crystal & symmetry & theory & ΔH$_{f}$ [eV/atom] \\
\hline
BaCuSn$_{2}$ & Cmcm & vdW-DF-cx & -0.52 \\
Hg2GeTe4 & I-4 & PBEsol & -0.09 \\